First-principles data

Task: estimate the r2SCAN on r2SCAN+rVV10 geometries result for intact adsorbed CO on clean TiN(100) surface (adsorbed at a surface density of 0.86 × 10¹⁴ per cm²).
Answer: WF after adsorption 3.01 eV

Task: estimate the HSE06 on r2SCAN geometries result for an O atom (bonded to 2 In and 1 Ga; 3.44 Å from the defect) (the lower in coupling of 2 such) at an O vacancy (charge 0; the missing O was bonded to 1 In and 2 Ga; nearest metals Ga at 2.0 Å, In at 2.0 Å, Ga at 2.7 Å, Ga at 3.2 Å and In at 3.5 Å) in amorphous ternary oxide containing indium and gallium in a mole ratio of 3 to 1 (remark: such values missed their lab check; a learned potential made the glass).
Answer: C_Q(¹⁷O) 4.21 MHz

Task: estimate the r2SCAN ΔSCF on r2SCAN+rVV10 geometries result for a surface W atom (bonded to 10 W, and to C of the adsorbate; level with the adsorbate-free surface's top heavy atom) beside intact adsorbed EtCOOH on clean W(110) surface (adsorbed at a surface density of 0.88 × 10¹⁴ per cm²) (remark: its lab check passed, but had no case like this).
Answer: W 4f7/2 core-electron binding energy (CEBE) from EF on a scale anchored to one measured line 31.11 eV, W 4f7/2 core-level shift with respect to the substrate line -0.28 eV, initial-state component of the W 4f7/2 binding energy shift with respect to the substrate line -0.12 eV and final-state term of ΔEB(W 4f7/2) relative to the substrate peak -0.16 eV

Task: estimate the r2SCAN result for the recoil ejection of SiHCl2 from the surface of H/Si(100)-(2×1) (1 H per dimer atom) + HCl (2.5 nm⁻²) (center-of-mass impulse on SiHCl2 along the outward normal, with its Si atom 1.08 Å below the highest atom and 1 Si-Si bond to the substrate, cell area 1.18 nm², T = 0 K) (remark: on a coarse k-mesh that may miss the band edges).
Answer: computed pre-recoil slab bandgap 1.88 eV